Compound	System	Theory	Remark	Result
gaseous SiMe(CF3)	name: methyl(trifluoromethyl)silicon	binary-encounter-Bethe (BEB) theory on G0W0 levels//ωB97X-D3(BJ)	this method missed its lab check	maximum total electron-impact ionization cross section 11.2 Å²
gaseous RhI(CO)3	name: tricarbonyliodorhodium	binary-encounter-Bethe (BEB) theory on G0W0 levels//ωB97X-D3(BJ)	not checked against measurements	maximum total electron-impact ionization cross section 20.1 Å²; peak position of the electron-impact ionization cross section 76 eV